Simulation summary

crystal  symmetry  case  theory  remark  result
CoSi2  Fm-3m  randomly placed Ge atoms on Si sites, 2.9 per 100 lattice sites, or 4% of the Si sites  DFT (PBEsol)  -  DOS at EF 0.32 states/(eV atom)
MoP  P-6m2  free-standing 0.48 nm thick (0001) film, 3 atomic layers, both faces Mo-terminated  PBEsol + non-self-consistent spin-orbit coupling on rescaled r2SCAN geometries  -  DOS at EF 0.815 states/(eV atom)
Mo2N  I41/amd  randomly placed N vacancies, 12.0 per 100 lattice sites, or 36% of the N sites  LDA on PBEsol geometries  the perfect host distorts too; even the perfect host changes shape in PBEsol, so it may not keep this structure; a cell changed shape, which a film might not allow  DOS at EF 0.67 states/(eV atom)
HfN  Fm-3m  randomly placed N vacancies, 5.8 per 100 lattice sites, or 12% of the N sites  DFT (PBEsol)  -  DOS at EF 0.32 states/(eV atom)
ScAl in amorphous form  -  melt-quenched  r2SCAN on PBEsol geometries  not fully relaxed; a learned potential made the glass  DOS at EF 0.78 states/(eV atom); energy above the Pm-3m crystal 0.171 eV/atom
amorphous TaSi2  -  melt-quenched  LDA on PBEsol geometries  a learned potential made the glass  DOS at EF 0.41 states/(eV atom); energy above the P6222 crystal 0.403 eV/atom
cubic Ag  Fm-3m  free-standing (111) nanofilm (thickness 4.03 nm), 17 atomic layers  RPBE on rescaled r2SCAN geometries  -  DOS at EF 0.280 states/(eV atom)
tetragonal MoSi2  I4/mmm  free-standing (001) nanofilm (thickness 1.17 nm), 9 atomic layers, both faces Si-terminated and cut 1.29 Å above the next Mo layer, with 9.7 H atoms/nm² adsorbed in an ordered layer on the top face  RPBE on rescaled r2SCAN geometries  -  Fermi-level DOS normalized per conductor atom 0.472 states/(eV atom)
hexagonal VSi2  P6_222  free-standing (0001) nanofilm (thickness 0.21 nm), 1 atomic layer  RPBE on rescaled r2SCAN geometries  -  DOS at EF 0.853 states/(eV atom)
hexagonal Ru  P6_3/mmc  isolated [10-10] nanowire with a diameter of 0.61 nm, made, 10 atoms per repeat  r2SCAN meta-GGA  magnetic here, unlike the bulk, perhaps spuriously; functionals differ widely on its moments  DOS at EF 1.13 states/(eV atom)
tetragonal NbP  I4_1md  isolated [100] nanowire with a diameter of 1.21 nm, made, 24 atoms per repeat, as Nb12P12  r2SCAN meta-GGA  magnetic here, unlike the bulk, perhaps spuriously  DOS at EF 0.350 states/(eV atom)
orthorhombic TiSi2  Fddd  isolated [100] nanowire with a diameter of 0.58 nm, made, with a the shortest axis and c the longest, 9 atoms per repeat, as Ti3Si6  r2SCAN meta-GGA  partly reconstructed from the ideal cut; magnetic here, unlike the bulk, perhaps spuriously; a lower magnetic state may have been missed  smearing-broadened DOS(EF) for an in-gap Fermi level 0.0043 states/(eV atom)
cubic Al  Fm-3m  isolated [100] nanowire with a diameter of 1.27 nm, made, 32 atoms per repeat  RPBE on rescaled r2SCAN geometries  -  DOS at EF 0.624 states/(eV atom)
cubic TiC  Fm-3m  randomly distributed N_C substitutional defects, 2.9 per 100 lattice sites, or 6% of the C sites  LDA on PBEsol geometries  -  DOS at EF 0.17 states/(eV atom)
tetragonal Al2Cu  I4/mcm  O atoms randomly occupying interstitial sites, 6.2 per 100 lattice sites  r2SCAN on PBEsol geometries  -  DOS at EF 0.27 states/(eV atom)
cubic ScAl3  Pm-3m  H atoms randomly occupying interstitial sites, 2.9 per 100 lattice sites, begun on the site that a DFT search chose  r2SCAN on PBEsol geometries  the interstitials may not be on their most stable site  DOS at EF 0.30 states/(eV atom)
cubic CoSi  P2_13  free-standing (100) nanofilm (thickness 0.66 nm), 12 atomic layers, both faces Co/Si-terminated and cut 0.87 Å above the next Co/Si layer, with 5.2 F atoms/nm² adsorbed in an ordered layer on the top face  PBEsol on rescaled r2SCAN geometries  functionals differ widely on its moments  Fermi-level DOS normalized per conductor atom 0.531 states/(eV atom)
CoAl  Pm-3m  free-standing 0.73 nm thick (111) film, 9 atomic layers, both faces Al-terminated  r2SCAN on rescaled PBEsol geometries  -  DOS at EF 0.660 states/(eV atom)
tetragonal AlTi  P4/mmm  randomly located titanium vacancy defects (V_Ti), 5.9 per 100 lattice sites, or 12% of the Ti sites  DFT (PBEsol)  a cell changed shape, which a film might not allow  DOS at EF 0.89 states/(eV atom)
cubic Ir  Fm-3m  free-standing (111) nanofilm (thickness 1.11 nm), 5 atomic layers, with 7.8 H atoms/nm² adsorbed in an ordered layer on the top face  PBEsol + non-self-consistent spin-orbit coupling on rescaled r2SCAN geometries  -  Fermi-level DOS normalized per conductor atom 1.06 states/(eV atom)
orthorhombic Rh2Si  Pnma  randomly distributed Rh_Si substitutional defects, 6.2 per 100 lattice sites, or 19% of the Si sites  DFT (PBEsol)  the perfect host distorts too  DOS at EF 0.98 states/(eV atom)
tetragonal TaAs  I4_1md  isolated [100] nanowire with a diameter of 0.62 nm, made, 6 atoms per repeat, as Ta3As3  PBEsol on rescaled r2SCAN geometries  -  DOS at EF 0.726 states/(eV atom)
Mo  Im-3m  free-standing 0.89 nm thick (110) film, 4 atomic layers  PBEsol on rescaled r2SCAN geometries  -  DOS at EF 0.899 states/(eV atom)
orthorhombic NiSi  Pnma  N atoms randomly occupying interstitial sites, 6.2 per 100 lattice sites  LDA on PBEsol geometries  a cell changed shape, which a film might not allow  DOS at EF 0.32 states/(eV atom)
hexagonal NbSi2  P6_222  free-standing (0001) nanofilm (thickness 0.44 nm), 2 atomic layers  RPBE on rescaled r2SCAN geometries  -  DOS at EF 0.557 states/(eV atom)
cubic NiSi2  Fm-3m  free-standing (111) nanofilm (thickness 1.24 nm), 12 atomic layers, both faces Si-terminated and cut 0.78 Å above the next Ni layer, with 8 Cl atoms/nm² adsorbed in an ordered layer on the top face  r2SCAN meta-GGA  -  Fermi-level DOS normalized per conductor atom 0.206 states/(eV atom)
NiAl  Pm-3m  randomly placed interstitial N atoms, 2.8 per 100 lattice sites  r2SCAN on PBEsol geometries  -  DOS at EF 0.37 states/(eV atom)
cubic Ta  Im-3m  randomly distributed Si_Ta substitutional defects, 6.0 per 100 lattice sites  r2SCAN on PBEsol geometries  -  DOS at EF 1.1 states/(eV atom)
cubic TiN  Fm-3m  isolated [111] nanowire with a diameter of 0.79 nm, made, 38 atoms per repeat, as Ti19N19  r2SCAN meta-GGA  magnetic here, unlike the bulk, perhaps spuriously  DOS at EF 0.315 states/(eV atom)
orthorhombic IrSi  Pnma  randomly located silicon vacancy defects (V_Si), 6.0 per 100 lattice sites, or 12% of the Si sites  DFT (PBEsol)  a cell changed shape, which a film might not allow  DOS at EF 0.29 states/(eV atom)
tetragonal NbAs  I4_1md  isolated [100] nanowire with a diameter of 0.62 nm, made, 6 atoms per repeat, as Nb3As3  PBEsol + non-self-consistent spin-orbit coupling on rescaled r2SCAN geometries  -  DOS at EF 0.731 states/(eV atom)
cubic W  Im-3m  free-standing (110) nanofilm (thickness 2.24 nm), 10 atomic layers  RPBE on rescaled r2SCAN geometries  -  DOS at EF 0.566 states/(eV atom)